| crystal | space group | case | measured | theory | remark | result |
|---|---|---|---|---|---|---|
| Co6AgIr | P-6m2 | 1 + 1 superlattice | - | PET-OMat-S (machine-learned potential) | - | volume 12.2 Å3/atom |
| ScYInGaN4 | R3m | 1 + 1 superlattice | - | r2SCANh | - | calculated electronic band gap 2.05 eV |
| Ga4SbAs3 | P3m1, #156 | - | GaAs0.75Sb0.25 (alloy, F-43m): band gap = 1.08 eV (film, 300 K, photoemission) | MS2 | - | calculated electronic band gap 0.00 eV |
| MoSe2 | - | nanosheet | - | HSE06@PBE | - | calculated electronic band gap 2.10 eV |
| Mg2PbHgSe4 | P3m1, #156 | (1+1) SL | - | GGA-PBE | doubtful: it includes the strain energy of another functional's geometry | E_form -0.75 eV per atom |
| AlGaP2 | P-4m2 | 3 + 3 superlattice | - | GFN1-xTB (tight binding) | - | volume 21.9 Å3/atom |
| MoSTe | - | nanosheet, parallel-stacked bilayer with Te in the hollow position | - | PBE+D3(BJ)-ATM | doubtful | ionization potential 5.85 eV |
| CuCsS2 | Cmcm, #63 | - | - | r²SCAN | - | volume 35.3 Å3/atom |
| Nb2AsP | Imm2, #44 | - | - | LDA (VWN) | - | mean density of states in a window of roughly ±0.4 eV centred on EF 0.282 states/eV per atom |
| Re2V2ZrHf | Imm2, #44 | (1+1) SL | - | BLYP | - | E_form -0.42 eV per atom |
| CdHgSSe | P222 | 2 + 2 superlattice | - | GGA-PBE | - | ρ 6.198 g cm⁻³; average nearest-neighbor distance 2.618 Å; cell length a 6.092 Å; lattice parameter b 6.117 Å; lattice parameter c 12.20 Å; mean interatomic distance between cadmium and its 4 nearest neighbouring atoms 2.632 Å |
| PbZrBa2O6 | P4/mmm, #123 | (1+1) SL | - | GGA-PBEsol | - | volume 15.3 Å3/atom |